Computed values

1. BBaCu2P (#107): HSE computed band gap 0.0 eV
2. AuSn2Sb (R-3m): r²SCAN density of states within about 0.2 eV of the Fermi level 0.395 states/eV per atom, mean Fermi velocity 10.31 10⁵ m/s, Drude plasma energy (mean over directions) 7.578 eV, Drude plasma energy (along c) 7.762 eV, resistivity times mean free path, ρλ (mean over directions) 11.14 10⁻¹⁶ Ω m², resistivity times mean free path, ρλ (in the basal plane) 11.54 10⁻¹⁶ Ω m²
3. BrClF2RbSc (#139): r²SCAN (remark: doubtful) mean electron mass 1.74 m_e
4. CdSiN2 (I-42d): GGA-PBEsol volume 12 Å³/atom
5. SrCd2F6 (strontium cadmium fluoride) (#162): vdW-DF3-opt2 volume 17 Å³/atom
6. Nd2Ir3Pt intermetallic (#166): GGA-PBEsol energy of formation -0.8 eV/atom
7. As3Pd4SbSr4 (#44): r²SCAN highest zone-centre vibration of the computed cell 249.9 cm⁻¹, energy of mixing from SrPdSb and SrPdAs in the P63/mmc structure 7.436 meV/atom
8. Br2Cl4HfRb2 (#139): GAM energy of formation -1.8 eV/atom
9. BaLaAgS3 (barium lanthanum silver sulfide) (#63), +3% uniaxial strain along [001]: GGA-PBEsol (remark: without LO-TO splitting) top optical phonon 265 cm-1
10. NbPdAl (P63/mmc), on the lattice of NbPdGa: r²SCAN resistivity from phonons at 300 K (in the basal plane) 77.09 μΩ cm, resistivity from phonons at 300 K (along c) 28.82 μΩ cm, electron-phonon coupling constant λ 0.954, electrons' mean free path at 300 K 2.283 nm
11. alpha-Bi2O5Se, -0.8% uniaxial strain along [001]: r2SCAN+D3(BJ) (remark: without LO-TO splitting) top optical phonon 820 cm-1
12. As2B5N3 (#38): r²SCAN density 3.744 g/cm³, mean distance to the nearest neighbour 1.607 Å, lattice constant a 3.445 Å, lattice constant b 2.676 Å, lattice constant c 23.66 Å, mean distance from As to its 4 nearest neighbours 2.056 Å